Simulation summary

* Li2Mn4N3 [P21/c]: r2SCAN modulus of rigidity 69 GPa, tensile modulus 168 GPa
* DyWB4 [Pbam]: r2SCAN modulus of rigidity 208 GPa, tensile modulus 481 GPa
* LiMnGe [F-43m]: r2SCAN modulus of rigidity 28 GPa, tensile modulus 72 GPa
* SiAs4Se8 [F-43m]: r²SCAN+rVV10 modulus of rigidity 8 GPa, tensile modulus 23 GPa
* Ti4Zn3Al [Pmmm]: r2SCAN modulus of rigidity 68 GPa, tensile modulus 170 GPa
* CaGeN [P4/nmm]: r2SCAN modulus of rigidity 57 GPa, tensile modulus 141 GPa
* Ta2BC [Cmcm]: r2SCAN modulus of rigidity 179 GPa, tensile modulus 449 GPa
* Co3Pt [Pm-3m]: r2SCAN modulus of rigidity 101 GPa, tensile modulus 260 GPa
* BaMn2Ru4O11 [C2/c]: r2SCAN modulus of rigidity 77 GPa, tensile modulus 202 GPa
* scheelite strontium tungstate: r2SCAN modulus of rigidity 36 GPa, tensile modulus 92 GPa
* Sr4Fe3O10 [I4/mmm]: r2SCAN modulus of rigidity 86.4 GPa, tensile modulus 216 GPa
* PtBe4Al [F-43m]: r2SCAN modulus of rigidity 141 GPa, tensile modulus 330 GPa